[r2SCAN+rVV10 with HSE06 band edges] AlSb (110) (F-43m)/LaAlO3 (110) (Pm-3m): valence-band offset (AlSb minus LaAlO3) = 3.22 eV, conduction-band offset (AlSb minus LaAlO3) = -0.10 eV
[r2SCAN+rVV10 with HSE06 band edges] InSe (0001) (P63/mmc)/Cs2S3 (110) (Cmc21): valence-band offset (InSe minus Cs2S3) = -1.04 eV, conduction-band offset (InSe minus Cs2S3) = -2.34 eV